Simulation summary

When the 119Sn Mössbauer spectrum of CoSn₈ (space group P6̄2m, No. 189) is calculated with r2SCAN, the average isomer shift relative to CaSnO₃ or SnO₂ is 2.68 mm/s. We ran r2SCAN on the 119Sn Mössbauer spectrum of Mn₂CuSn₂ (space group Pmma, No. 51) and found that its average isomer shift relative to CaSnO₃ or SnO₂ is 1.86 mm/s. When the 119Sn Mössbauer spectrum of BaPdZnSn₂ (space group P4/nmm, No. 129) is calculated with r2SCAN, the average isomer shift relative to CaSnO₃ or SnO₂ is 1.98 mm/s. When the 119Sn Mössbauer spectrum of RbKSn₂Br₆ (space group R3, No. 146) is calculated with r2SCAN+rVV10, the average isomer shift relative to CaSnO₃ or SnO₂ is 3.91 mm/s. When the 119Sn Mössbauer spectrum of Sn3(P2O7)2 (space group P21/c) is calculated with r2SCAN, the average isomer shift relative to CaSnO₃ or SnO₂ is 2.42 mm/s. We ran r2SCAN on the 119Sn Mössbauer spectrum of PdAgAu₂Sn₆ (space group P2₁/c, No. 14) and found that its average isomer shift relative to CaSnO₃ or SnO₂ is 2.44 mm/s. When the 119Sn Mössbauer spectrum of RhIr₂Sn₄ (space group R3̄m, No. 166) is calculated with r2SCAN, the average isomer shift relative to CaSnO₃ or SnO₂ is 1.71 mm/s. When the 119Sn Mössbauer spectrum of Ba₂MgPt₃Sn₄ (space group P4̄m2, No. 115) is calculated with r2SCAN, the average isomer shift relative to CaSnO₃ or SnO₂ is 1.85 mm/s.